According to HISS, a (100)-oriented NiCu3 surface (#139) (7.1 Å film) (remark: doubtful: it includes the strain energy of another functional's geometry) has an E_surf of 1.6 J/m².
At the r2SCAN level, a (11-20)-oriented AlBiS2 surface (#166) (10.5 Å film) shows an E_surf of 0.4 J/m².
According to EAM (force field), a (11-20)-oriented Co2Ni7 surface (#162) (4.2 Å film) has an E_surf of 2.1 J/m².
At the PBEsol level, the (010) surface of Pb4SnS2Se3 (Cm) (8.5 Å film) shows an E_surf of 0.3 J/m².
According to r2SCAN, the (110) surface of V2Rh3 (Immm) (6.5 Å film) has an E_surf of 2.3 J/m².
At the r²SCAN+rVV10 level, a (110)-oriented RuNi3Al4 surface (#123) (8.3 Å film) shows an E_surf of 2.1 J/m².
According to r2SCAN, a (010)-oriented Ga2AlAsTe3 surface (#8) (4.1 Å film) has an E_surf of 0.3 J/m².
According to HISS, a (110)-oriented rutile-type molybdenum(IV) oxide surface (6.9 Å film) (remark: doubtful: it includes the strain energy of another functional's geometry) has an E_surf of 1.4 J/m².
At the HSE06 level, a (100)-oriented CoAg3Cu2 surface (#12) (8.2 Å film) (remark: doubtful: it includes the strain energy of another functional's geometry) shows an E_surf of 1.1 J/m².
At the vdW-DF-cx level, a (100)-oriented Ti4Fe surface (#87) (7.1 Å film) (remark: doubtful: it includes the strain energy of another functional's geometry) shows an E_surf of 2.5 J/m².
According to r2SCAN, a (11-20)-oriented YScSb2 surface (#164) (12.6 Å film) has an E_surf of 1.0 J/m².
According to EAM (force field), a (001)-oriented NiCu surface (#141) (12.2 Å film) has an E_surf of 2.7 J/m².
At the PBEsol level, the (001) surface of Sc2Se3 (Fddd) (5.7 Å film) shows an E_surf of 0.6 J/m².
At the PBEsol level, the (11-20) surface of PdSe (R3m) (5.3 Å film) shows an E_surf of 0.6 J/m².
At the r2SCAN level, a (010)-oriented IrPdSi2 surface (#26) (18.2 Å film) shows an E_surf of 2.0 J/m².
At the PBEsol level, the (001) surface of BaMgS2 (Pnma) (20.7 Å film) shows an E_surf of 0.6 J/m².
According to HSE06, a (010)-oriented Ti5TaN6 surface (#12) (9.0 Å film) (remark: doubtful: it includes the strain energy of another functional's geometry) has an E_surf of 2.6 J/m².
According to PET-OMAD-S (machine-learned potential), the (11-20) surface of SrIn2P2 (R-3m) (8.2 Å film) has an E_surf of 0.8 J/m².
At the PBEsol level, a (110)-oriented Mg3AuZn2 surface (#123) (4.7 Å film) (remark: doubtful: the cells may differ in a second way, such as a distortion that only some of them made, so their differences needn't come from the stated change) shows an E_surf of 0.8 J/m².
At the HSE06 level, a (11-20)-oriented In3GaAsSb3 surface (#160) (4.5 Å film) (remark: doubtful: it includes the strain energy of another functional's geometry) shows an E_surf of 0.4 J/m².
At the PBEsol level, a (110)-oriented Li2CdSb surface (#225) (4.7 Å film) shows an E_surf of 0.5 J/m².
At the MACE-MPA-0 (machine-learned potential) level, a (100)-oriented PbFCl-type cerium(III) oxychloride surface (#129) (6.0 Å film) shows an E_surf of 0.8 J/m².
At the r2SCAN level, a (100)-oriented Na2ZnSiSe4 surface (#82) (16.6 Å film) (remark: doubtful: it includes the strain energy of another functional's geometry) shows an E_surf of 0.3 J/m².
According to PBEsol, a (11-20)-oriented GaAlNP surface (#156) (5.2 Å film) has an E_surf of 0.7 J/m².
At the PBEsol level, a (110)-oriented ZrTi2Nb6 surface (#12) (8.3 Å film) shows an E_surf of 2.4 J/m².
According to PBEsol, a (100)-oriented Pb3Sn2Se2Te3 surface (#12) (12.7 Å film) has an E_surf of 0.4 J/m².
According to PET-OMat-S (machine-learned potential), the (11-20) surface of HgZn3S3Te (P3m1) (8.0 Å film) has an E_surf of 0.1 J/m².
At the HSE06 level, a (10-10)-oriented Ti3Co2Ga3 surface (#189) (22.8 Å film) (remark: doubtful: it includes the strain energy of another functional's geometry) shows an E_surf of 2.5 J/m².
At the PBEsol level, a (100)-oriented Nb3MoCN2 surface (#71) (6.5 Å film) shows an E_surf of 2.0 J/m².
According to HSE06, the (110) surface of Cs2Zn2STe2 (C2/m) (4.1 Å film) has an E_surf of 0.1 J/m².
According to r²SCAN+SOC, the (001) surface of LaSn (Cmcm) (8.8 Å film) (remark: doubtful: it includes the strain energy of another functional's geometry) has an E_surf of 0.8 J/m².
According to LDA, a (001)-oriented Y2Zr2N3 surface (#12) (11.1 Å film) (remark: doubtful: it includes the strain energy of another functional's geometry) has an E_surf of 2.0 J/m².